DFT results

crystal	space group	system	functional	remark	result
rhombohedral perovskite RbGeI3	-	-	PBEsol	doubtful: the gap is so narrow that the bands may be inverted	hole conductivity effective mass (directional harmonic mean) 0.032 m₀
Co3S4	#227	-	LDA	-	N(E) within ~0.4 eV of EF 0.667 states/eV per atom
Al4Se3S	#156	-0.5% (0001) biaxial strain	PET-OMAD-S+D3(BJ) (machine-learned potential)	-	average volume per atom 22 A^3/atom
Cd2SnZnO4	#99	-	PBE+D3	-	average volume per atom 15 A^3/atom
Rb2MnTe2	#72	-	PBEsol+U	-	magnetization M 1.0 μB/atom
InBNP	#38	-	r2SCAN	-	N(E) within ~0.4 eV of EF 0.203 states/eV per atom
MoWSe4	#164	-	MACE-MPA-0+D3(BJ) (machine-learned potential)	-	average volume per atom 20 A^3/atom
Li2Co3TaO8	R-3m	-	PET-MAD-S 1.6 (machine-learned potential)	-	average volume per atom 10 A^3/atom